- PrNi4Cd in F-43m: r²SCAN volume per atom 15 Å3/atom
- monoclinic C6H5IO in P2_1/c, no. 14: r2SCAN + spin-orbit coupling SOC-induced valence-band spin splitting 0.00 meV, α (VB spin splitting) 0.00 eV Å, energy separation of the spin-split conduction bands 0.00 meV, CB spin-splitting coefficient α 0.00 eV Å
- orthorhombic Al4 Pd2 Sc1 in Pnma, no. 62: r²SCAN occupation n_3d per Sc atom 1.9, centre of gravity of the occupied Sc 3d states with respect to the Fermi energy -1.82 eV, occupation n_4d per Pd atom 9.3, centre of gravity of the occupied Pd 4d states with respect to the Fermi energy -4.30 eV, occupation n_3p per Al atom 2.2, centre of gravity of the occupied Al 3p states with respect to the Fermi energy -3.42 eV
- tetragonal Cr1 Hf1 N1 in P4/nmm, no. 129: r²SCAN ΔEf -1.2 eV/atom
- monoclinic C16H14O2 in P2_1, no. 4: r2SCAN+rVV10 shifted to the HSE06 gap lowest photon energy with direct absorption coefficient α_dir ≥ 1 μm⁻¹ 3.88 eV, calculated absorption threshold measured from the band-gap energy 0.00 eV, lowest photon energy with direct absorption coefficient α_dir ≥ 10 μm⁻¹ 3.90 eV, 589 nm absorption coefficient due to k-conserving transitions 0.00 per μm, photovoltaic efficiency limit of a 0.5 μm film from direct optical transitions 0.1 %
- triclinic C6H18AsCl2NSi2 in P-1, no. 2: r²SCAN r2SCAN gap without SOC 3.95 eV
- V2Ir3Zn in P4/mmm: r²SCAN calculated band gap 0.0 eV
- tetragonal Co1 Ir1 Sc2 in P4/mmm, no. 123: r²SCAN optical dielectric constant (real part, 633 nm) 3.2, dielectric loss factor ε″ at 633 nm wavelength 16
- monoclinic Ge1 N2 O1 Si1 in P2_1, no. 4: r²SCAN ratio of bulk to shear moduli (K/G) 1.27, longitudinal sound velocity 7.53 km s⁻¹, vt 4.67 km s⁻¹, Debye velocity 5.15 km s⁻¹, T_Debye 655 K, κL,min 1.7 W m-1 K-1
- cubic Ni1 O6 Sr2 Ta1 in Fm-3m, no. 225: r2SCAN+U single-crystal elastic constant C11 214 GPa, single-crystal elastic constant C12 133 GPa, single-crystal elastic constant C44 97.2 GPa
- YCu2Zn4 in I4/mmm: r²SCAN imaginary part of the dielectric constant due to interband transitions at 0.5 eV 36, imaginary part of the dielectric constant due to interband transitions at 0.75 eV 32, imaginary part of the dielectric constant due to interband transitions at 1 eV 24, imaginary part of the dielectric constant due to interband transitions at 1.25 eV 32, imaginary part of the dielectric constant due to interband transitions at 1.5 eV 24, imaginary part of the dielectric constant due to interband transitions at 2 eV 18
- monoclinic Al5 Mg2 in C2/c, no. 15: r²SCAN density of states at the Fermi level 0.36 per eV per atom